We ran DFT (PBEsol) on ordered SrRu2Si1.5Ge0.5 (Amm2, No. 38) (at 7.5 GPa) and found that its lowest zone-center optical phonon frequency (negative if imaginary) is 123.5 cm-1.
We ran DFT (PBEsol) on Tl3InP2Sb2 (C2) and found that its B_0 is 46 GPa.
We ran DFT (PBEsol) on LuInSe2 (R3m, No. 160) and found that its atomic volume is 26 A^3/atom.
When ZnSnSbP (Cc) is calculated with PET-OMAD-S (machine-learned potential), the transverse elastic wave velocity in the polycrystal is 2.256 km/s and the Θ_D (elastic) is 252.5 K.
We ran DFT (PBEsol) on CdGaAlSeS2Te (P1, No. 1) and found that its lowest zone-center optical phonon frequency (negative if imaginary) is 58.41 cm-1, its orientationally averaged electronic relative permittivity ε_r,∞ is 7.050 and its mean long-wavelength refractive index is 2.655.
When MgCdZnS3 (R3m, No. 160) is calculated with r2SCAN meta-GGA, the directionally averaged hole effective mass (harmonic mean) is 0.550 mₑ.
When ordered Ba0.25Sr0.5Ca0.25Se0.75S0.25 (Pm, No. 6) is calculated with optB88-vdW (remark: doubtful), the m_e* is 0.39 mₑ.
When thortveitite (scandium disilicate) (C2/m, No. 12) (-1.5% equibiaxial strain in (100)) is calculated with r2SCAN meta-GGA, the lowest zone-center optical phonon frequency (negative if imaginary) is 137.2 cm-1, the orientationally averaged electronic relative permittivity ε_r,∞ is 3.346 and the mean long-wavelength refractive index is 1.829. In the lab, unstrained Sc2Si2O7 (C2/m) shows a refractive index of 1.803 (at 589 nm, greatest principal value).
We ran vdW-DF-cx on SrAg5 (F-43m, No. 216) and found that its D(E) averaged from about 0.2 eV below to about 0.2 eV above E_F is 0.494 states/eV per atom.
When Ir2Te (P63/mmc) is calculated with DFT (PBEsol), the atomic volume is 18 A^3/atom.
We ran r2SCAN meta-GGA on ZnGa2SnN4 (I-4, No. 82) and found that its m_e* is 0.12 mₑ.
We ran r2SCAN meta-GGA on VTl2F4 (I4/mmm) (+2.4% biaxial strain in the (001) plane) and found that its lattice constant a is 4.232 Å, its unit cell dimension c is 13.70 Å, its D_calc is 7.252 g/cm³, its avg. NN distance r_NN is 2.271 Å, its shortest V–neighbor distance in the first coordination shell is 2.055 Å and its maximum first-shell V–neighbour separation r_max is 2.116 Å.